formula	symmetry	method	net moment [μB/atom]
CuGaGeTe4	I-4, #82	r2SCAN+rVV10	0.00
Rb2AgScF6	Fm-3m, #225	r2SCAN+rVV10	0.00
TlCuPdSe5	P21/m, #11	DFT (r2SCAN)	0.00
Co3Ge2Si	P6/mmm, #191	r2SCAN+rVV10	0.00
ScGe2Cl6F	P-6m2, #187	r2SCAN+rVV10	0.00
Ag3VS4	P-43m, #215	DFT (r2SCAN)	0.00
MgSiO3 ilmenite	-	DFT (r2SCAN)	0.00
Ra2TiO4	P21/c	hybrid DFT (HSE06)	0.00